Computed values

B3LYP-D4/C-PCM run on the first transition state in the aqueous cleavage of the Si-O bond of Si(OSiH3)2(CH3)-OSiH3 (a cluster model of a low-k organosilicate) by water (helped by NH4⁺), 3 further explicit waters, etchant at 1 mol/L, associative path; at this point: Si-O forms and 2 H transfers finished: length of the Si–O bond to the leaving group = 1.827 Å, imaginary-mode frequency νi (magnitude) = 649 cm-1, length of the partially formed Si-O bond = 1.819 Å, angle between the incoming and leaving groups at the reaction center = 176 degrees
B3LYP-D4/C-PCM run on the first intermediate in the aqueous cleavage of the Si-O bond of Si(OH)2-O in the ring Si(OH)2O(SiH2O)3 (a cluster model of SiO2) by acid hydrolysis with H3O⁺, 3 further explicit waters, etchant at 1 mol/L, associative path; at this point: adduct finished: length of the Si–O bond to the leaving group = 1.707 Å
B3LYP-D4/C-PCM run on first intermediate in the aqueous cleavage of the Si-O bond of Si(OH)3-OSiH3 (a cluster model of SiO2) by water, 6 further explicit waters, in pure water, associative path; at this point: adduct finished: length of the Si–O bond to the leaving group = 1.788 Å
ωB97X-D3(BJ) run on the gas-phase reaction SiCl3(CH2CH2CH3) + B(OH)(OSiH3)2 → SiCl2(CH2CH2CH3)(OB(OSiH3)2) + HCl, second reactant: a molecular model of boron's hydroxyl; surface modeled: silica finished: r(Si–O) for the bond formed in the first product = 1.63 Å, Mayer bond index for the Si-O bond formed in the first product = 1.15, Hirshfeld partial charge on Si at the reaction center of the first product = 0.44 e, distance between the newly bonded H and Cl atoms in the second product = 1.28 Å, Mayer's bond order for the new hydrogen-chlorine bond in the second-listed product = 0.99
B3LYP-D4/C-PCM run on first transition state in the aqueous cleavage of the Si-O bond of Si(OH)-O at a bridgehead of the cage Si(OSiH2O)3SiH (a cluster model of SiO2) by H3PO4, 3 further explicit waters, etchant at 1 mol/L, associative path; at this point: Si-O forms finished: length of the Si–O bond to the leaving group = 1.690 Å, imaginary-mode frequency νi (magnitude) = 107 cm-1, length of the partially formed Si-O bond = 2.260 Å, angle between the incoming and leaving groups at the reaction center = 178 degrees
B3LYP-D4/C-PCM run on first intermediate (IM1) of the aqueous Si(OSiH3)2(OCH3)-OSiH3 + HF reaction (Si–O cleavage, SiO2 cluster model), 3 further explicit waters, etchant at 1 mol/L, associative path; at this point: adduct finished: length of the Si–O bond to the leaving group = 1.789 Å, internuclear separation R(Si–F) of the new bond = 1.735 Å, new bond–leaving group bond angle = 179 degrees
B3LYP-D4/C-PCM run on the fourth transition state in the aqueous cleavage of the Si-O bond of SiF-O at a corner of the cage Si4O6, whose other corners bear H (a cluster model of SiO2) by acid hydrolysis with H3O⁺, 3 further explicit waters, etchant at 1 mol/L, associative path; at this point: Si-O breaks finished: length of the Si–O bond to the leaving group = 2.476 Å, imaginary-mode frequency νi (magnitude) = 76 cm-1
B3LYP-D4/C-PCM run on intermediate (IM) on the aqueous-phase pathway for Si–O bond breaking by HCl in the Si(OSiH3)2F-OSiH3 cluster model of SiO2, 3 further explicit waters, etchant at 1 mol/L, its parts already together, associative path; at this point: adduct finished: length of the Si–O bond to the leaving group = 1.660 Å, internuclear separation R(Si–Cl) of the new bond = 2.407 Å, new bond–leaving group bond angle = 87 degrees
ωB97X-D3(BJ) run on the transition state of the gas-phase ligand exchange Ir(acac)(CO)2 + SiH2Cl2 → IrH(CO)2 + SiHCl2OC(CH3)(CHC(CH3)(O)), singlet path; acac: acetylacetonate finished: r_Si–O (forming bond) = 1.97 Å, Mayer bond order of the forming Si-O bond = 0.48
B3LYP-D4/C-PCM run on the second intermediate in the aqueous cleavage of the Si-O bond of Si(OSiH3)(CH3)2-OSiH3 (a cluster model of a low-k organosilicate) by water, 3 further explicit waters, in pure water, associative path; at this point: adduct finished: length of the Si–O bond to the leaving group = 1.885 Å
B3LYP-D4/C-PCM run on first transition state in the aqueous cleavage of the Si-O bond of Si(CH3)2(OH)-OSiH3 (a cluster model of a low-k organosilicate) by HF2⁻, 3 further explicit waters, etchant at 1 mol/L, associative path; at this point: Si-F forms finished: length of the Si–O bond to the leaving group = 1.729 Å, imaginary-mode frequency νi (magnitude) = 130 cm-1, length of the partially formed Si-F bond = 2.151 Å, angle between the incoming and leaving groups at the reaction center = 171 degrees
B3LYP-D4/C-PCM run on the third intermediate in the aqueous cleavage of the Si-O bond of SiF3-OAs(OH)2 (a cluster model of arsenic-doped oxide) by HF2⁻, 3 further explicit waters, etchant at 1 mol/L, associative path; at this point: adduct finished: length of the Si–O bond to the leaving group = 1.642 Å
B3LYP-D4/C-PCM run on first intermediate (IM1) of the aqueous Si(OH)2F-OSiH3 + HF reaction (Si–O cleavage, SiO2 cluster model), 3 further explicit waters, etchant at 1 mol/L, associative path; at this point: adduct finished: length of the Si–O bond to the leaving group = 1.659 Å
B3LYP-D4/C-PCM run on first intermediate in the aqueous cleavage of the Si-O bond of Si(OH)2-O in the ring Si(OH)2O(SiH2O)2 (a cluster model of strained SiO2) by acid hydrolysis with H3O⁺, 3 further explicit waters, etchant at 1 mol/L, associative path; at this point: adduct finished: length of the Si–O bond to the leaving group = 1.653 Å
B3LYP-D4/C-PCM run on first transition state in the aqueous cleavage of the Si-O bond of Si(CH3)2(OH)-OSiH3 (a cluster model of a low-k organosilicate) by HF, 3 further explicit waters, etchant at 1 mol/L, associative path; at this point: Si-F forms and 3 H transfers finished: length of the Si–O bond to the leaving group = 1.736 Å, imaginary-mode frequency νi (magnitude) = 521 cm-1, length of the partially formed Si-F bond = 2.096 Å, angle between the incoming and leaving groups at the reaction center = 172 degrees
B3LYP-D4/C-PCM run on aqueous Si–O cleavage intermediate of Si(OH)3-OSi(OH)3 (cluster model for SiO2) with H2F3⁻ as the attacking species, 3 further explicit waters, etchant at 1 mol/L, associative path; at this point: adduct finished: length of the Si–O bond to the leaving group = 1.745 Å, internuclear separation R(Si–F) of the new bond = 1.751 Å, new bond–leaving group bond angle = 179 degrees